{"formula": "Ca2SiO4", "sg": "Pbcm", "xc": "r2SCAN", "net moment [μB per atom]": 0.00}
{"formula": "B3 MgS", "xc": "r2SCAN", "net moment [μB per atom]": 0.00}
{"formula": "Cu2Te", "sg": "Fm-3m", "xc": "r2SCAN", "net moment [μB per atom]": 0.00}
{"formula": "Ti2VRu6Ge3", "sg": "I4/mmm", "xc": "PBEsol", "remark": "the magnetic order is undecided", "net moment [μB per atom]": 0.00}
{"formula": "Ni₃Te₅", "sg": "C2/m", "xc": "r2SCAN+rVV10", "net moment [μB per atom]": 0.00}
{"formula": "VP₂O₇", "sg": "Pbca", "xc": "r2SCAN+U", "net moment [μB per atom]": 0.10}
{"formula": "AlCu₅La₁₂Si₃S₂₈", "sg": "P1", "xc": "rev-vdW-DF2", "net moment [μB per atom]": 0.00}
{"formula": "IrCuO₃", "sg": "P2/m", "xc": "r2SCAN", "net moment [μB per atom]": 0.00}
{"formula": "RuBaF₅", "sg": "P2₁/c", "xc": "r2SCAN", "remark": "the magnetic order is undecided", "net moment [μB per atom]": 0.00}
{"formula": "Bi₃Sn₂Cu", "sg": "Imm2", "xc": "r2SCAN+rVV10", "net moment [μB per atom]": 0.00}
{"formula": "Ca₇B₂", "sg": "P31m", "xc": "r2SCAN", "remark": "the magnetic order is undecided", "net moment [μB per atom]": 0.02}
{"formula": "Ti5NiSb3", "sg": "P63/mcm", "xc": "r2SCAN", "remark": "the magnetic order is undecided", "net moment [μB per atom]": 0.00}